formula, system, theory, remark, relative energy of the initial state (zero: separated neutral site and NH₃ gas molecule) [eV], final-state energy relative to the isolated neutral site and gas-phase NH₃ [eV]
"O vacancy near the SiO₂/Si₀.₅Ge₀.₅(001) interface, with Si₀.₅Ge₀.₅ strained to Si", "0.9 Å into the Si0.5Ge0.5 from interface 1, total charge 0, reaction: among the atoms of Si-Si + NH3, a step that breaks N-H and forms Si-H", HISS, one path at one site in one model; not checked against measurements, -0.17, -0.76